With HSE06@PBE, we obtain for an YSeH(112̄0) slab (No. 187) (film 5.7 angstroms in thickness) a conduction band minimum below the vacuum level of 2.78 eV. With PBEsol, we obtain for a Li₂GaPTe(110) slab (No. 123) (film 7.6 angstroms in thickness) (remark: doubtful) a N(E) within ~0.2 eV of EF of 0.378 states/eV per atom. With PBEsol, we obtain for the Re_Fe defect in bcc Fe (No. 229) (site fraction 1/32) (remark: doubtful) a lattice parameter a of 2.800 Å, a mean distance between the dopant and its 8 nearest neighbours of 2.454 Å and a change in cell volume per atom of 1.541 %. Calculations on a sheet of In2SeS (P63mc) (2 layers) with PET-OMat-S+D3(BJ) (machine-learned potential) yield a cleavage energy of 0.32 J/m2.